DFT results

formula	case	theory	remark	result
fluorine interstitial (F_i) in amorphous Ga-Zn oxide with Ga:Zn = 1:2	fluoride site at q = -1, bond lengths F–Zn 1.99 and 2.12 Å, F–Ga 2.01 Å, EF at the CBM, referenced to ½F2	HISS	a learned potential made the glass; not checked against measurements; one site in one model	formation energy (charge -1) -4.01 eV
interstitial H near the interface of SiO2 on Si(110)	2.2 Å into the Si from interface 1, bonded to 2 Si at charge +1, bonded to 1 Si at charge -1, Fermi level at the VBM of Si, against H2 molecules	HSE06	one site in one model; not checked against measurements	formation energy (charge +1) 0.47 eV; formation energy (charge 0) 1.72 eV; formation energy (charge -1) 2.34 eV
cyclo[CH2CH2CHCHCH] adsorbate on the Si-terminated (111) surface of NiSi2	-	rev-vdW-DF2	this method missed its lab check	formation energy (against CH4(g) and H2(g)) 4.08 eV
Hf(N(CH3)2)3(NH2) adsorbed on Hf/N-terminated HfN(100)	-	RPBE//rev-vdW-DF2	the same calculation in rev-vdW-DF2 missed its lab check	formation energy (against Hf(s), CH4(g), NH3(g) and H2(g)) 3.87 eV
OH on CH-precovered Ir(111) (7.8 CH/nm²)	simulation cell of 1.03 nm² in the surface plane	RPBE//rev-vdW-DF2	the same calculation in rev-vdW-DF2 missed its lab check on clean surfaces	formation energy (against H2O(g) and H2(g)) 0.66 eV; change in adsorption energy from the clean surface (positive if weaker) -0.01 eV
iPr-amd adsorbed on Co/Si-terminated CoSi(100)	iPr-amd: N,N'-diisopropylacetamidinate	RPBE//rev-vdW-DF2	the same calculation in rev-vdW-DF2 missed its lab check	formation energy (against CH4(g), NH3(g) and H2(g)) 7.95 eV
SiBrN(CH3)2 adsorbed on the Si-terminated TiSi(210) surface (b < c < a)	-	optB88-vdW//rev-vdW-DF2	the same calculation in rev-vdW-DF2 missed its lab check	formation energy (against CH4(g), NH3(g), SiH4(g), HBr(g) and H2(g)) -0.84 eV
adsorbed CH2CHCHC on Si-terminated C54-TiSi2(111)	-	rev-vdW-DF2	this method missed its lab check; the surface itself rearranges	formation energy (against CH4(g) and H2(g)) 4.23 eV